| formula | space group | case | functional | result |
|---|---|---|---|---|
| orthorhombic In₄Au (001) surface | Ccce | d_slab = 12.8 Å | RPBE | D(E) averaged from about 0.2 eV below to about 0.2 eV above E_F 0.454 states/eV per atom |
| orthorhombic Ta₂CSe (010) surface | Imm2 | d_slab = 9.7 Å | r²SCAN | workfunction 4.57 eV |
| orthorhombic NiPt₅Si₃ | Amm2 | - | PET-OMat-S (machine-learned potential) | lowest zone-centre optic mode frequency (negative when imaginary) 40.74 cm-1 |
| Li2In2SeS3 | C2 | neutral Se vacancy, 48-atom cell, from the pure elements | r2SCAN+D3(BJ) | formation energy 2.36 eV |